Relaxed structures from a DFT study of Cl on N's site at the coherent twin boundary through the cations on (111) in HfN (Fm-3m)

They can include metastable forms and reference structures, such as a clean host or a free molecule. Learned potentials proposed many of the starting structures, and made any amorphous part.

A guest at one site (ClHf126N125), relaxed in r2SCAN:
252
Lattice="9.6 0 0 -4.8 8.3139 0 0 0 36.7369" pbc="T T T"
Hf 1.599 0.923 1.219
Hf 4.8 0.922 1.215
Hf 8.001 0.923 1.219
Hf 0 3.694 1.201
Hf 3.199 3.696 1.215
Hf 6.402 3.696 1.215
Hf -1.601 6.467 1.201
Hf 1.601 6.467 1.201
Hf 4.8 6.468 1.219
N 0 1.851 2.511
N 3.209 1.853 2.507
N 6.391 1.853 2.507
N -1.599 4.619 2.508
N 1.599 4.619 2.508
N 4.8 4.608 2.507
N -3.197 7.388 2.511
N 0 7.389 2.508
N 3.197 7.388 2.511
Hf 0 0 3.841
Hf 3.195 0.013 3.819
Hf 6.405 0.013 3.819
Hf 1.609 2.761 3.819
Hf 4.8 2.771 3.843
Hf 7.991 2.761 3.819
Hf 0 5.543 3.843
Hf 3.214 5.54 3.819
Hf 6.386 5.54 3.819
N 0 3.757 5.1
N -1.546 6.435 5.1
N 1.546 6.435 5.1
N 1.602 0.925 5.158
N 4.8 0.924 5.16
N 7.998 0.925 5.158
N 3.2 3.695 5.16
N 6.4 3.695 5.16
N 4.8 6.464 5.158
Hf 0 2.031 6.306
Hf -3.041 7.298 6.306
Hf 3.041 7.298 6.306
Hf 3.189 1.841 6.46
Hf 6.411 1.841 6.46
Hf -1.608 4.614 6.462
Hf 1.608 4.614 6.462
Hf 4.8 4.632 6.46
Hf 0 7.399 6.462
N 3.187 0.002 7.748
N 6.413 0.002 7.748
N 1.595 2.759 7.748
N 4.8 2.771 7.726
N 8.005 2.759 7.748
N 0 5.543 7.733
N 3.208 5.552 7.748
N 6.392 5.552 7.748
Cl 0 0 7.755
Hf 4.8 0.934 9.137
Hf 0 3.693 9.132
Hf 3.209 3.69 9.137
Hf 6.391 3.69 9.137
Hf -1.602 6.468 9.132
Hf 1.602 6.468 9.132
Hf 1.716 0.991 9.239
Hf 7.884 0.991 9.239
Hf 4.8 6.332 9.239
N 0 5.543 10.526
N 0 0 10.559
N -1.605 2.789 10.554
N 1.605 2.789 10.554
N 4.8 2.771 10.555
N -3.187 5.53 10.554
N 3.187 5.53 10.554
N -1.582 8.309 10.554
N 1.582 8.309 10.554
Hf 0 1.844 11.8
Hf 3.211 1.854 11.817
Hf 6.389 1.854 11.817
Hf -1.599 4.619 11.794
Hf 1.599 4.619 11.794
Hf 4.8 4.606 11.817
Hf -3.203 7.392 11.8
Hf 0 7.389 11.794
Hf 3.203 7.392 11.8
N 1.6 0.924 13.097
N 4.8 0.919 13.101
N 8 0.924 13.097
N 0 3.693 13.093
N 3.196 3.697 13.101
N 6.404 3.697 13.101
N -1.602 6.467 13.093
N 1.602 6.467 13.093
N 4.8 6.466 13.097
Hf 0 0 14.426
Hf -1.6 2.774 14.426
Hf 1.6 2.774 14.426
Hf 4.8 2.771 14.427
Hf -3.198 5.542 14.426
Hf 0 5.543 14.422
Hf 3.198 5.542 14.426
Hf -1.598 8.312 14.426
Hf 1.598 8.312 14.426
N 0 1.847 15.725
N 3.199 1.847 15.725
N 6.401 1.847 15.725
N -1.598 4.62 15.726
N 1.598 4.62 15.726
N 4.8 4.62 15.725
N -3.2 7.39 15.725
N 0 7.388 15.726
N 3.2 7.39 15.725
Hf 1.6 0.924 17.018
Hf 4.8 0.924 17.017
Hf 8 0.924 17.018
Hf 0 3.695 17.016
Hf 3.2 3.695 17.017
Hf 6.4 3.695 17.017
Hf -1.6 6.467 17.016
Hf 1.6 6.467 17.016
Hf 4.8 6.467 17.018
N 0 0 18.325
N 3.2 0 18.324
N 6.4 0 18.324
N -1.6 2.772 18.324
N 1.6 2.772 18.324
N 4.8 2.771 18.326
N -3.2 5.542 18.324
N 0 5.543 18.323
N 3.2 5.542 18.324
Hf 0 1.848 19.632
Hf 3.199 1.847 19.633
Hf 6.401 1.847 19.633
Hf -1.599 4.619 19.633
Hf 1.599 4.619 19.633
Hf 4.8 4.62 19.633
Hf -3.199 7.39 19.632
Hf 0 7.389 19.633
Hf 3.199 7.39 19.632
N 1.599 0.923 20.925
N 4.8 0.924 20.924
N 8.001 0.923 20.925
N 0 3.695 20.926
N 3.201 3.695 20.924
N 6.399 3.695 20.924
N -1.6 6.466 20.926
N 1.6 6.466 20.926
N 4.8 6.467 20.925
Hf 0 0 22.224
Hf 3.201 0.001 22.223
Hf 6.399 0.001 22.223
Hf -1.601 2.772 22.223
Hf 1.601 2.772 22.223
Hf 4.8 2.771 22.225
Hf -3.2 5.541 22.223
Hf 0 5.543 22.223
Hf 3.2 5.541 22.223
N 0 1.847 23.552
N 3.199 1.847 23.553
N 6.402 1.847 23.553
N -1.599 4.619 23.553
N 1.599 4.619 23.553
N 4.8 4.621 23.553
N -3.2 7.39 23.552
N 0 7.389 23.553
N 3.2 7.39 23.552
Hf 1.6 0.924 24.845
Hf 4.8 0.925 24.844
Hf 8 0.924 24.845
Hf 0 3.694 24.845
Hf 3.201 3.695 24.844
Hf 6.399 3.695 24.844
Hf -1.601 6.467 24.845
Hf 1.601 6.467 24.845
Hf 4.8 6.466 24.845
N 0 0 26.097
N 3.2 0 26.097
N 6.4 0 26.097
N -1.6 2.772 26.097
N 1.6 2.772 26.097
N 4.8 2.771 26.099
N -3.2 5.542 26.097
N 0 5.543 26.097
N 3.2 5.542 26.097
Hf 0 1.848 27.483
Hf 3.2 1.848 27.484
Hf 6.4 1.848 27.484
Hf -1.6 4.619 27.484
Hf 1.6 4.619 27.484
Hf 4.8 4.619 27.484
Hf -3.2 7.39 27.483
Hf 0 7.39 27.484
Hf 3.2 7.39 27.483
N 0 0 28.868
N 3.2 0.001 28.87
N 6.401 0.001 28.87
N 1.601 2.77 28.87
N 4.8 2.771 28.872
N 7.999 2.77 28.87
N 0 5.543 28.873
N 3.201 5.542 28.87
N 6.399 5.542 28.87
Hf 1.599 0.923 30.135
Hf 4.8 0.924 30.134
Hf 8.001 0.923 30.135
Hf 0 3.692 30.13
Hf 3.2 3.695 30.134
Hf 6.4 3.695 30.134
Hf -1.602 6.468 30.13
Hf 1.602 6.468 30.13
Hf 4.8 6.467 30.135
N 3.201 1.848 31.417
N 6.399 1.848 31.417
N 0 1.85 31.42
N -1.598 4.62 31.418
N 1.598 4.62 31.418
N 4.8 4.618 31.417
N -3.198 7.389 31.42
N 0 7.387 31.418
N 3.198 7.389 31.42
Hf 0 0 32.739
Hf 3.2 0.004 32.743
Hf 6.4 0.004 32.743
Hf 1.604 2.769 32.743
Hf 4.8 2.771 32.739
Hf 7.996 2.769 32.743
Hf 0 5.543 32.747
Hf 3.203 5.54 32.743
Hf 6.397 5.54 32.743
N 1.596 0.921 34.05
N 4.8 0.922 34.05
N 8.004 0.921 34.05
N 0 3.695 34.044
N 3.199 3.696 34.05
N 6.401 3.696 34.05
N -1.6 6.466 34.044
N 1.6 6.466 34.044
N 4.8 6.471 34.05
Hf 3.2 1.847 35.341
Hf 6.4 1.847 35.341
Hf 0 1.853 35.343
Hf -1.597 4.621 35.349
Hf 1.597 4.621 35.349
Hf 4.8 4.619 35.341
Hf -3.195 7.387 35.343
Hf 0 7.387 35.349
Hf 3.195 7.387 35.343
N 0 0 36.645
N 3.2 0.007 36.649
N 6.4 0.007 36.649
N 1.606 2.768 36.649
N 4.8 2.771 36.649
N 7.994 2.768 36.649
N 0 5.543 36.647
N 3.206 5.539 36.649
N 6.394 5.539 36.649

A guest at one site (ClHf126N125), relaxed in r2SCAN:
252
Lattice="9.6 0 0 -4.8 8.3139 0 0 0 36.7369" pbc="T T T"
Hf 1.6 0.924 1.235
Hf 4.793 0.952 1.2
Hf 8.007 0.952 1.2
Hf -0.021 3.675 1.2
Hf 3.221 3.675 1.2
Hf 6.4 3.695 1.25
Hf -1.628 6.458 1.2
Hf 1.6 6.466 1.211
Hf 4.828 6.458 1.2
N 6.4 1.834 2.512
N -1.589 4.625 2.512
N 4.789 4.625 2.512
N 1.6 4.684 2.452
N 0.056 7.358 2.452
N 3.144 7.358 2.452
N 0.014 1.839 2.56
N 3.186 1.839 2.56
N -3.2 7.407 2.56
Hf 1.6 2.996 3.713
Hf -1.405 8.202 3.713
Hf 4.605 8.202 3.713
Hf 4.804 2.773 3.833
Hf 7.996 2.773 3.833
Hf 6.4 5.538 3.833
Hf 6.4 0.013 3.856
Hf -0.011 5.536 3.856
Hf 3.211 5.536 3.856
Cl 1.6 0.924 5.152
N 4.757 0.938 5.191
N 8.043 0.938 5.191
N 0.009 3.651 5.191
N 3.191 3.651 5.191
N 6.4 3.695 5.188
N -1.634 6.496 5.191
N 1.6 6.466 5.174
N 4.834 6.496 5.191
Hf 6.4 1.829 6.447
Hf -1.584 4.628 6.447
Hf 4.784 4.628 6.447
Hf 1.6 4.623 6.47
Hf 0.004 7.388 6.47
Hf 3.197 7.388 6.47
Hf -0.163 1.941 6.655
Hf 3.363 1.941 6.655
Hf -3.2 7.202 6.655
N 1.6 2.778 7.735
N -1.594 8.311 7.735
N 4.794 8.311 7.735
N 6.4 0 7.754
N 4.862 2.807 7.799
N 7.938 2.807 7.799
N 0 5.542 7.754
N 3.2 5.542 7.754
N 6.4 5.471 7.799
Hf 1.6 0.924 9.133
Hf 1.6 6.466 9.134
Hf 4.809 0.912 9.163
Hf 7.991 0.912 9.163
Hf 0.005 3.709 9.163
Hf 3.195 3.709 9.163
Hf 6.4 3.695 9.151
Hf -1.585 6.464 9.163
Hf 4.785 6.464 9.163
N 0.006 0.003 10.534
N 3.194 0.003 10.534
N -1.595 2.768 10.549
N 1.6 2.765 10.534
N 4.795 2.768 10.549
N -3.2 5.549 10.549
N 0.004 5.545 10.537
N 3.196 5.545 10.537
N 1.6 8.309 10.537
Hf -0.001 1.848 11.809
Hf 3.201 1.848 11.809
Hf 6.4 1.852 11.81
Hf -1.604 4.617 11.81
Hf 1.6 4.623 11.807
Hf 4.804 4.617 11.81
Hf -3.2 7.389 11.809
Hf 0.003 7.388 11.807
Hf 3.197 7.388 11.807
N 1.6 0.924 13.089
N 4.798 0.921 13.09
N 8.002 0.921 13.09
N 0.003 3.695 13.09
N 3.197 3.695 13.09
N 6.4 3.695 13.097
N -1.599 6.469 13.09
N 1.6 6.466 13.097
N 4.799 6.469 13.09
Hf 0.001 0.001 14.418
Hf 3.199 0.001 14.418
Hf 6.4 0.003 14.414
Hf -1.6 2.771 14.413
Hf 1.6 2.77 14.418
Hf 4.8 2.771 14.413
Hf -3.2 5.542 14.413
Hf -0.002 5.541 14.414
Hf 3.202 5.541 14.414
N -0.002 1.849 15.721
N 3.202 1.849 15.721
N 6.4 1.848 15.722
N -1.601 4.619 15.722
N 1.6 4.62 15.718
N 4.801 4.619 15.722
N -3.2 7.387 15.721
N 0.001 7.389 15.718
N 3.199 7.389 15.718
Hf 1.6 0.924 17.014
Hf 4.799 0.922 17.015
Hf 8.001 0.922 17.015
Hf 0.002 3.695 17.015
Hf 3.198 3.695 17.015
Hf 6.4 3.695 17.015
Hf -1.599 6.468 17.015
Hf 1.6 6.466 17.015
Hf 4.799 6.468 17.015
N 0.001 0 18.32
N 3.199 0 18.32
N 6.4 0.001 18.319
N -1.601 2.772 18.318
N 1.6 2.77 18.32
N 4.801 2.772 18.318
N -3.2 5.542 18.318
N -0.001 5.542 18.319
N 3.201 5.542 18.319
Hf -0.002 1.849 19.623
Hf 3.202 1.849 19.623
Hf 6.4 1.848 19.625
Hf -1.6 4.619 19.625
Hf 1.6 4.619 19.624
Hf 4.8 4.619 19.625
Hf -3.2 7.388 19.623
Hf 0 7.39 19.624
Hf 3.2 7.39 19.624
N 1.6 0.924 20.915
N 4.8 0.923 20.918
N 8 0.923 20.918
N 0.001 3.696 20.918
N 3.199 3.696 20.918
N 6.4 3.695 20.918
N -1.599 6.467 20.918
N 1.6 6.466 20.919
N 4.799 6.467 20.918
Hf 0.001 0.001 22.223
Hf 3.199 0.001 22.223
Hf 6.4 0.001 22.221
Hf -1.599 2.771 22.22
Hf 1.6 2.77 22.223
Hf 4.799 2.771 22.22
Hf -3.2 5.544 22.22
Hf -0.001 5.542 22.221
Hf 3.201 5.542 22.221
N -0.002 1.848 23.547
N 3.202 1.848 23.547
N 6.4 1.849 23.546
N -1.601 4.618 23.546
N 1.6 4.621 23.547
N 4.801 4.618 23.546
N -3.2 7.388 23.547
N 0.002 7.389 23.547
N 3.198 7.389 23.547
Hf 1.6 0.924 24.829
Hf 4.8 0.924 24.833
Hf 8 0.924 24.833
Hf 0 3.695 24.833
Hf 3.2 3.695 24.833
Hf 6.4 3.695 24.835
Hf -1.6 6.466 24.833
Hf 1.6 6.466 24.837
Hf 4.8 6.466 24.833
N 0.002 0.001 26.094
N 3.198 0.001 26.094
N 6.4 0 26.093
N -1.6 2.771 26.093
N 1.6 2.769 26.094
N 4.8 2.771 26.093
N -3.2 5.543 26.093
N 0 5.542 26.093
N 3.2 5.542 26.093
Hf -0.001 1.848 27.48
Hf 3.201 1.848 27.48
Hf 6.4 1.847 27.479
Hf -1.6 4.619 27.479
Hf 1.6 4.619 27.48
Hf 4.8 4.619 27.479
Hf -3.2 7.389 27.48
Hf 0 7.39 27.48
Hf 3.2 7.39 27.48
N 1.6 2.775 28.872
N 4.802 2.773 28.865
N 7.998 2.773 28.865
N 0.001 5.543 28.866
N 3.199 5.543 28.866
N 6.4 5.54 28.865
N -1.596 8.312 28.872
N 1.6 8.312 28.866
N 4.796 8.312 28.872
Hf 1.6 0.924 30.1
Hf 4.805 0.929 30.122
Hf 7.995 0.929 30.122
Hf -0.007 3.697 30.122
Hf 3.207 3.697 30.122
Hf 6.4 3.695 30.131
Hf -1.602 6.459 30.122
Hf 1.6 6.466 30.12
Hf 4.802 6.459 30.122
N 0.013 1.84 31.415
N 3.187 1.84 31.415
N 6.4 1.837 31.409
N -1.591 4.624 31.409
N 1.6 4.616 31.407
N 4.791 4.624 31.409
N -3.2 7.406 31.415
N -0.002 7.392 31.407
N 3.202 7.392 31.407
Hf 1.6 2.784 32.75
Hf 4.811 2.778 32.731
Hf 7.989 2.778 32.731
Hf 0.001 5.543 32.744
Hf 3.199 5.543 32.744
Hf 6.4 5.529 32.731
Hf -1.589 8.307 32.75
Hf 1.6 8.313 32.744
Hf 4.789 8.307 32.75
N 1.6 0.924 34.019
N 4.795 0.935 34.041
N 8.005 0.935 34.041
N -0.008 3.685 34.041
N 3.208 3.685 34.041
N -1.612 6.464 34.041
N 1.6 6.466 34.037
N 4.812 6.464 34.041
N 6.4 3.695 34.057
Hf 0.014 1.839 35.345
Hf 3.186 1.839 35.345
Hf 6.4 1.837 35.332
Hf -1.591 4.624 35.332
Hf 1.6 4.619 35.318
Hf 4.791 4.624 35.332
Hf -3.2 7.406 35.345
Hf 0 7.39 35.318
Hf 3.2 7.39 35.318
N 6.4 0 36.64
N 1.6 2.786 36.647
N 4.82 2.783 36.626
N 7.98 2.783 36.626
N 0 5.543 36.64
N 3.2 5.543 36.64
N 6.4 5.52 36.626
N -1.587 8.306 36.647
N 4.787 8.306 36.647

A guest at one site (ClHf126N125), relaxed in r2SCAN with forces of up to 0.11 eV/Å left:
252
Lattice="9.6 0 0 -4.8 8.3139 0 0 0 36.7369" pbc="T T T"
Hf 1.436 0.829 1.089
Hf 4.964 0.829 1.089
Hf 3.2 3.885 1.089
Hf 8 0.932 1.241
Hf 0.008 3.69 1.234
Hf 6.392 3.69 1.234
Hf -1.6 6.476 1.234
Hf 1.593 6.462 1.241
Hf 4.807 6.462 1.241
N 0.019 1.848 2.539
N 6.381 1.848 2.539
N -1.6 4.619 2.549
N 1.609 4.603 2.539
N 4.791 4.603 2.539
N -3.191 7.406 2.539
N -0.009 7.406 2.539
N 3.2 7.39 2.545
Cl 3.2 1.848 2.553
Hf 0.012 0.007 3.86
Hf 6.388 0.007 3.86
Hf 8 2.758 3.86
Hf 0.011 5.549 3.86
Hf 3.2 5.529 3.86
Hf 6.389 5.549 3.86
Hf 1.428 2.871 3.998
Hf 4.972 2.871 3.998
Hf -1.6 8.115 3.998
N 1.602 0.925 5.195
N 4.798 0.925 5.195
N 8 0.923 5.206
N 3.2 3.693 5.195
N 1.601 6.467 5.206
N 4.799 6.467 5.206
N -0.053 3.726 5.255
N 6.453 3.726 5.255
N -1.6 6.405 5.255
Hf 0.002 1.835 6.509
Hf 3.2 1.848 6.474
Hf 6.398 1.835 6.509
Hf -1.6 4.619 6.504
Hf 1.612 4.623 6.509
Hf 4.788 4.623 6.509
Hf -3.21 7.398 6.509
Hf 0.01 7.398 6.509
Hf 3.2 7.39 6.477
N 3.2 0 7.767
N 1.6 2.771 7.767
N 4.8 2.771 7.767
N 8 2.763 7.775
N 0.007 5.547 7.775
N 6.393 5.547 7.775
N 3.2 5.554 7.773
N 1.61 8.308 7.773
N 4.79 8.308 7.773
Hf 1.603 0.925 9.154
Hf 4.797 0.925 9.154
Hf 8 0.924 9.156
Hf -0.001 3.695 9.161
Hf 3.2 3.692 9.154
Hf 6.401 3.695 9.161
Hf -1.6 6.466 9.161
Hf 1.6 6.466 9.156
Hf 4.8 6.466 9.156
N 3.2 0 10.542
N 6.401 -0.001 10.545
N 9.599 -0.001 10.545
N 1.6 2.772 10.542
N 4.8 2.772 10.542
N 8 2.769 10.545
N 0.002 5.544 10.545
N 3.2 5.544 10.545
N 6.398 5.544 10.545
Hf 0 1.847 11.791
Hf 3.2 1.848 11.793
Hf 6.4 1.847 11.791
Hf -1.6 4.619 11.793
Hf 1.601 4.619 11.791
Hf 4.799 4.619 11.791
Hf -3.2 7.391 11.791
Hf 0 7.391 11.791
Hf 3.2 7.39 11.795
N 1.6 0.924 13.086
N 4.8 0.924 13.086
N 8 0.925 13.086
N 0.001 3.694 13.084
N 3.2 3.695 13.086
N 6.399 3.694 13.084
N -1.6 6.468 13.084
N 1.599 6.466 13.086
N 4.801 6.466 13.086
Hf 0 0 14.415
Hf 6.4 0 14.415
Hf -1.6 2.773 14.415
Hf 1.599 2.772 14.417
Hf 4.801 2.772 14.417
Hf -3.198 5.542 14.415
Hf -0.002 5.542 14.415
Hf 3.2 5.543 14.415
Hf -1.6 8.313 14.417
N -0.001 1.846 15.715
N 3.2 1.848 15.71
N 6.401 1.846 15.715
N -1.6 4.619 15.716
N 1.601 4.62 15.715
N 4.799 4.62 15.715
N -3.202 7.39 15.715
N 0.002 7.39 15.715
N 3.2 7.39 15.714
Hf 1.604 0.926 17.004
Hf 4.796 0.926 17.004
Hf 8 0.924 17.004
Hf 0 3.695 17.002
Hf 3.2 3.691 17.004
Hf 6.4 3.695 17.002
Hf -1.6 6.467 17.002
Hf 1.599 6.466 17.004
Hf 4.801 6.466 17.004
N -0.001 0 18.311
N 6.401 0 18.311
N -1.6 2.772 18.312
N 1.598 2.772 18.314
N 4.802 2.772 18.314
N -3.199 5.542 18.312
N -0.001 5.542 18.312
N 3.2 5.543 18.311
N -1.6 8.312 18.314
Hf 0 1.846 19.621
Hf 3.2 1.848 19.62
Hf 6.4 1.846 19.621
Hf -1.6 4.619 19.622
Hf 1.601 4.62 19.621
Hf 4.799 4.62 19.621
Hf -3.201 7.391 19.621
Hf 0.001 7.391 19.621
Hf 3.2 7.39 19.623
N 1.602 0.925 20.912
N 4.798 0.925 20.912
N 8 0.925 20.912
N 0.001 3.695 20.909
N 3.2 3.693 20.912
N 6.4 3.695 20.909
N -1.6 6.467 20.909
N 1.599 6.466 20.912
N 4.801 6.466 20.912
Hf 0 0 22.208
Hf 6.4 0 22.208
Hf -1.6 2.773 22.21
Hf 1.598 2.773 22.21
Hf 4.802 2.773 22.21
Hf -3.199 5.542 22.21
Hf -0.001 5.542 22.21
Hf 3.2 5.542 22.208
Hf -1.6 8.311 22.21
N 0.001 1.845 23.539
N 3.2 1.848 23.538
N 6.399 1.845 23.539
N -1.6 4.619 23.54
N 1.602 4.619 23.539
N 4.798 4.619 23.539
N -3.201 7.392 23.539
N 0.001 7.392 23.539
N 3.2 7.39 23.54
Hf 1.6 0.924 24.833
Hf 4.8 0.924 24.833
Hf 8 0.925 24.831
Hf 0 3.695 24.829
Hf 3.2 3.695 24.833
Hf 6.4 3.695 24.829
Hf -1.6 6.466 24.829
Hf 1.599 6.466 24.831
Hf 4.801 6.466 24.831
N -0.001 0 26.082
N 6.401 0 26.082
N -1.6 2.772 26.083
N 1.599 2.772 26.082
N 4.801 2.772 26.082
N -3.2 5.542 26.083
N 0 5.542 26.083
N 3.2 5.543 26.082
N -1.6 8.313 26.082
Hf 0 1.847 27.469
Hf 3.2 1.848 27.468
Hf 6.4 1.847 27.469
Hf -1.6 4.619 27.467
Hf 1.6 4.619 27.469
Hf 4.8 4.619 27.469
Hf -3.2 7.39 27.469
Hf 0 7.39 27.469
Hf 3.2 7.39 27.469
N 0.001 0 28.856
N 3.2 0.002 28.857
N 6.399 0 28.856
N -1.6 2.771 28.856
N 1.602 2.77 28.857
N 4.798 2.77 28.857
N -3.201 5.543 28.856
N 0 5.543 28.856
N 3.2 5.542 28.856
Hf 1.598 0.923 30.121
Hf 4.802 0.923 30.121
Hf 8 0.919 30.122
Hf 0.002 3.694 30.112
Hf 3.2 3.697 30.121
Hf 6.398 3.694 30.112
Hf -1.6 6.468 30.112
Hf 1.604 6.469 30.122
Hf 4.796 6.469 30.122
N 3.2 1.848 31.4
N 0 1.855 31.404
N 6.4 1.855 31.404
N -1.6 4.619 31.405
N 1.593 4.615 31.404
N 4.807 4.615 31.404
N -3.194 7.386 31.404
N -0.006 7.386 31.404
N 3.2 7.39 31.399
Hf 3.2 0.006 32.735
Hf 1.605 2.768 32.735
Hf 4.795 2.768 32.735
Hf 8 2.765 32.732
Hf 0.005 5.545 32.732
Hf 3.2 5.547 32.718
Hf 6.395 5.545 32.732
Hf 1.604 8.312 32.718
Hf 4.796 8.312 32.718
N 1.598 0.923 34.034
N 4.802 0.923 34.034
N 8 0.927 34.03
N -0.013 3.702 34.025
N 3.2 3.697 34.034
N 6.413 3.702 34.025
N -1.6 6.452 34.025
N 1.597 6.465 34.03
N 4.803 6.465 34.03
Hf 0.004 1.863 35.326
Hf 6.396 1.863 35.326
Hf 1.589 4.607 35.326
Hf 4.811 4.607 35.326
Hf -3.184 7.386 35.326
Hf -0.016 7.386 35.326
Hf 3.2 7.39 35.333
Hf 3.2 1.848 35.356
Hf -1.6 4.619 35.351
N 3.2 5.605 36.597
N 1.654 8.283 36.597
N 4.746 8.283 36.597
N 3.2 0.003 36.659
N -1.6 2.772 36.651
N 1.602 2.77 36.659
N 4.798 2.77 36.659
N -3.199 5.542 36.651
N -0.001 5.542 36.651
